{"formula": "CaLaRh₂Ge₂(001) slab", "sg": "Pmma", "xc": "DFT-r2SCAN", "surface energy [J m⁻²]": 0.47}
{"formula": "MgAu9", "sg": "P-3m1", "case": "(0001) surface", "xc": "DFT-r2SCAN", "surface energy [J m⁻²]": 0.84}
{"formula": "cubic perovskite RbCaF₃(210) slab", "xc": "DFT-r2SCAN", "surface energy [J m⁻²]": 0.59}
{"formula": "CsPd₂PbSn(001) slab", "sg": "I4mm", "case": "a different cut", "xc": "DFT-PBE", "remark": "perhaps lowered by a distortion", "surface energy [J m⁻²]": 0.27}
{"formula": "CsNb2S4", "sg": "P-6m2", "case": "(0001) surface, another cut", "xc": "DFT-r2SCAN", "surface energy [J m⁻²]": 0.62}
{"formula": "RePt2", "sg": "I4/mmm", "case": "(103) surface", "xc": "DFT-PBE", "surface energy [J m⁻²]": 1.91}
{"formula": "Li₂IrGa(111) slab", "sg": "F4̄3m", "xc": "DFT-PBE", "surface energy [J m⁻²]": 0.90}
{"formula": "cubic perovskite BaPaO₃(110) slab", "case": "a different cut", "xc": "DFT-r2SCAN", "surface energy [J m⁻²]": 1.11}
{"formula": "Mg₃Cu₂Sb₃(010) slab", "sg": "Imm2", "xc": "DFT-r2SCAN", "surface energy [J m⁻²]": 0.73}
{"formula": "Hg2Cd3Cl10", "sg": "R-3m", "case": "(0001) surface", "xc": "r2SCAN+rVV10", "surface energy [J m⁻²]": 0.08}
{"formula": "CsCl-type MgPd", "sg": "Pm-3m", "case": "(210) surface", "xc": "DFT-r2SCAN", "surface energy [J m⁻²]": 1.42}
{"formula": "beta-ZrSi(010) slab", "xc": "DFT-PBE", "surface energy [J m⁻²]": 2.01}
{"formula": "YAuSn(0001) slab", "sg": "P6₃mc", "xc": "r2SCAN+rVV10", "surface energy [J m⁻²]": 1.52}
{"formula": "CsSbO₂(131̄) slab", "sg": "C2/c", "xc": "r2SCAN+rVV10", "surface energy [J m⁻²]": 0.35}
{"formula": "Ca₃La₈N₉H₂(130) slab", "sg": "P1̄", "xc": "r2SCAN+rVV10", "surface energy [J m⁻²]": 0.82}
{"formula": "BaRh(110) slab", "sg": "Pm3̄m", "xc": "DFT-PBE", "remark": "perhaps lowered by a distortion", "surface energy [J m⁻²]": 0.11}
{"formula": "HfSiSe(001) slab", "sg": "P4/nmm", "xc": "DFT-PBE", "surface energy [J m⁻²]": 0.06}
{"formula": "α-KHF₂(001) slab", "xc": "r2SCAN+rVV10", "surface energy [J m⁻²]": 0.44}
{"formula": "PtBe(100) slab", "sg": "Pm3̄m", "xc": "DFT-PBE", "surface energy [J m⁻²]": 1.60}
{"formula": "ZrTeSe", "sg": "F-43m", "case": "(100) surface", "xc": "r2SCAN+rVV10", "surface energy [J m⁻²]": 0.52}
{"formula": "RbLi₃Nb₄O₈(0001) slab", "sg": "P3̄m1", "case": "a different cut", "xc": "DFT-r2SCAN", "remark": "may be polar", "surface energy [J m⁻²]": 2.19}
{"formula": "Ca₂La₇In₃N₃(130) slab", "sg": "Cmmm", "xc": "DFT-PBE", "surface energy [J m⁻²]": 0.78}
{"formula": "BaAg(001) slab", "sg": "Pnma", "xc": "DFT-r2SCAN", "surface energy [J m⁻²]": 0.45}
{"formula": "WMo₇N₁₂(1̄21̄1) slab", "sg": "P1", "xc": "DFT-r2SCAN", "surface energy [J m⁻²]": 2.69}